intermetallic RhAl [Pm-3m], V_Rh–Ar complex, 8 Al and 6 Rh around the argon atom
functional: DFT (r2SCAN)
energy quantum of the softest of the three localised argon vibrations with the host held fixed: 26 meV
intermediate ħω of the three localized Ar modes in a rigid host lattice: 26 meV
ħω_max of the three Ar modes (fixed host): 26 meV